Calculated properties

At the PET-OMat-S (machine-learned potential) level, La2AuAgSb4 (P-4m2, tetragonal) (remark: without LO-TO splitting) shows a maximum zone-center phonon frequency (no LO-TO splitting) of 146 cm^-1. At the WC level, CsLaCl4 (R-3m, rhombohedral) (remark: without LO-TO splitting) shows a maximum zone-center phonon frequency (no LO-TO splitting) of 247 cm^-1.